Simulation summary

We ran PBEsol ΔSCF on r²SCAN+rVV10 geometries on a surface Hf atom (bonded to 3 O and 3 F; 2.7 Å below the adsorbate-free surface's top heavy atom) beside intact adsorbed H2O2 on amorphous HfO2 with 6.7 F per nm² (coverage 0.84 per nm²) (remark: its lab check passed, but had no case like this; one small patch, and a learned potential made the glass; the surface is metastable, as it has a lower form; its calibration, in a metal, may not carry over; a bond of the surface opens; less sure for a transition metal in a compound) and found that its Hf 4f7/2 binding energy (referenced to the vacuum level of the adsorbate-free surface, calibrated to one measured line) is 22.38 eV.